Calculated properties

crystal, symmetry, case, functional, mean atomic volume [Å^3/atom]
ordered Cd0.5Zn0.5Se, P3m1, +0.5% (0001) biaxial strain, Stillinger-Weber (force field), 25.2